Calculated properties

r2SCAN run on NiTiGe half-Heusler finished: calculated band gap = 0.72 eV
PET-MAD-S 1.6+D3(BJ) (machine-learned potential) run on ordered Cd0.25Hg0.75O (No. 6), ε_biax = -2% in the (010) plane (remark: without LO-TO splitting) finished: highest zone-center phonon = 611 cm⁻¹